First-principles data

[DFT-LDA] C10H6Br2AgI4N2 (space group P-1), at 1 GPa: computed E_gap = 0.00 eV
[PET-OMat-S (machine-learned potential)] La2RhCuB2N2 (space group P-4m2): lowest q = 0 optical phonon frequency ν_opt (minus sign if imaginary) = 106.5 cm-1
[r2SCAN meta-GGA] 15R-silicon carbide (space group R3m), under uniaxial strain of +1.6% in the [1-100] direction: lattice constant a = 3.112 Å, lattice parameter c = 37.72 Å, density = 3.187 g/cm3, mean nearest-neighbour (NN) spacing = 1.889 Å, shortest bond length from C to its first coordination sphere = 1.889 Å, maximum first-shell C–neighbour separation r_max = 1.904 Å; vs experiment: unstrained SiC (15R, R3m): a = 3.08, c = 37.801 Å, density 3.21 g/cm³
[r2SCAN meta-GGA] PtGe4 (space group P3121): cell volume per atom = 18.0 Å³ per atom
[r2SCAN+SOC] W3Se4 (space group P63/m): ΔH_f = -0.11 eV atom⁻¹
[r2SCAN+rVV10] Sc4RhCo2Hg (space group R-3m) (remark: doubtful: it includes the strain energy of another functional's geometry): ΔH_f = -0.52 eV atom⁻¹
[vdW-DF2] Pb4CdS3Se2 (space group I4/mmm), under uniaxial strain of +2.4% in the [001] direction: computed minimum direct band gap = 0.829 eV
[DFT (PBEsol)] Cu3AsCl3 (space group Pm): ΔH_f = -0.34 eV atom⁻¹
[DFT-LDA] Sc3Ga2Al3P8 (space group Cmm2), biaxially strained by -0.8% in the (001) plane (remark: doubtful): reciprocal of the direction-averaged inverse hole effective mass = 1.173 m₀
[HSE06 hybrid DFT] Co4Sn (space group R-3m): magnetic moment = 1.75 μB per atom
[HISS] Mg4NiRhPt2Sb4 (space group I222): computed E_gap = 0.00 eV
[DFT (PBEsol)] TaAu5 (space group P-62m): mean density of states in a window of roughly ±0.2 eV centred on E_F = 0.372 states/eV per atom
[DFT (PBEsol)] BaLaS2F (space group P4/nmm): average electron effective mass = 0.42 m₀
[HSE06 hybrid DFT] CuTiNS (space group R-3m), at a pressure of 16 GPa: computed minimum direct band gap = 1.567 eV
[DFT (PBEsol)] CoPd3 (space group R-3m), at a pressure of 15 GPa: volume change = -5.993 %
[MACE-MPA-0 (machine-learned potential)] Mo3Ir2Cu3 (space group R32): bulk modulus K = 238 GPa
[HSE06+BSE] Gd2CN2O2 (space group P-3m1), on the lattice of Nd2CN2O2 (remark: doubtful): binding energy E_b of the lowest-energy direct exciton = 0.810 eV, energy of the first bright exciton = 4.397 eV, real part of the complex refractive index at 589 nm with excitonic effects = 2.029
[HSE06 hybrid DFT] Pb4Ge7C5 (space group Pm), at a pressure of 5 GPa: mean density of states in a window of roughly ±0.4 eV centred on E_F = 0.192 states/eV per atom
[DFT (PBEsol)] CeNiAlSn3 (space group Cmcm): cell volume per atom = 21.1 Å³ per atom
[B1WC] InGaAl8As4P6 (space group Pm): computed minimum direct band gap = 2.163 eV, 50th-percentile optical transition energy = 5.478 eV
[DFT (PBEsol)] LiZnIn (space group C2/m): cell volume per atom = 18.2 Å³ per atom
[r2SCAN+rVV10] Ca2NiGa3Al4 (space group P-4m2): mean density of states in a window of roughly ±0.2 eV centred on E_F = 0.320 states/eV per atom
[r2SCAN meta-GGA] Pb3Nb2TiO9 (space group P-3m1), fixed Ba3Nb2TiO9 cell: single-crystal elastic constant C33 = 217.4 GPa, single-crystal elastic constant C44 = 69.97 GPa, Poisson's ratio ν_H in the Hill approximation = 0.345, polycrystalline P-wave velocity = 5.290 km/s, v_t (polycrystal) = 2.572 km/s, Debye temperature derived from elastic moduli = 361.8 K
[SCAN+rVV10] InAlO3 (space group R3c): computed minimum direct band gap = 3.069 eV
[rVV10] CHN5O3 (space group Cc) (remark: doubtful): average electron effective mass = 9.32 m₀
[HSE06+D3] C3H12AlN (space group R3m): computed E_gap = 6.69 eV
[optB88-vdW] Ta7Ni (space group I4/mmm), at a pressure of 3 GPa: mean density of states in a window of roughly ±0.2 eV centred on E_F = 0.739 states/eV per atom
[DFT (PBEsol)] Ti2ScN (space group R3m): ΔH_f = -1.00 eV atom⁻¹
[RPA@r2SCAN] mercury(I) fluoride (HgF) (space group I4/mmm): ΔH_f = -1.23 eV atom⁻¹; vs experiment: formation enthalpy -485.34 kJ/mol for Hg2F2 (298 K)
[DFT (PBEsol)] CrMn2Co (space group Fm-3m) (remark: doubtful): cell volume per atom = 11.2 Å³ per atom
[SCC-DFTB+LJ (tight binding)] C8H10 (space group P21/c), at a pressure of 2 GPa: computed E_gap = 4.99 eV
[optB86b-vdW+U+SOC] hexagonal gadolinium(III) oxide (space group P-3m1), biaxially strained by +0.5% in the (10-10) plane: magnetic moment = 2.78 μB per atom